Within DFT-HSE06, orthorhombic PbBrCl in Pnma is found to have a theoretical direct band gap of 4.43 eV.

tetragonal LiCu2P2 in I4/mmm was studied in anisotropic Eliashberg theory in r2SCAN, where its r2SCAN superconducting critical temperature from the anisotropic Eliashberg equations equals 0.0 K.

trigonal CaBe2P2 in P-3m1 (temperature: 300, carriers: holes, doping: 19) was studied in DFT-r2SCAN, where its second-best-axis μp at 300 K computed with AMSET equals 250 cm²/Vs, its polar optical phonon (POP) fraction of intrinsic hole scattering at 300 K equals 92 %, its 1/τ_POP (holes, pure crystal, 300 K) equals 22.3 per ps, its hole mobility at p = 10¹⁹ cm⁻³ and 300 K (AMSET) equals 151 cm²/Vs, its hole conductivity σp from AMSET (10¹⁹ holes/cm³, 300 K) equals 241 S/cm and its valence-band deformation potential equals 2.9 eV.

trigonal TlGa(SO4)2 in P321 was studied in DFT-r2SCAN, where its formation energy per atom equals -1.5 eV/atom.